Calculated properties

Calculations on Au3In [Pmmn] (+2.25% biaxial strain in the (001) plane) with MACE-MPA-0 (machine-learned potential) yield a strain energy per atom of 3.708 meV per atom and a mean biaxial stress (tension positive) of 1.339 GPa.
With LDA, we obtain for tetragonal AuCsF₄ [P4/mmm] an enthalpy of formation of -1.9 eV/atom.
With GGA-PBEsol, we obtain for tetragonal EuHg₄Sn₄Sr [P4mm] a density ρ of 9.139 g/cm³, a nearest-neighbor distance averaged over all atoms of 2.965 angstrom, an a of 4.792 angstrom, a unit-cell parameter c of 12.00 angstrom and a mean distance between the Hg site and its first-shell neighbors of 2.884 angstrom.
With LDA, we obtain for orthorhombic Cd₂PtSr [Cmcm] a density of states within about 0.2 eV of the Fermi energy of 0.473 states/eV per atom.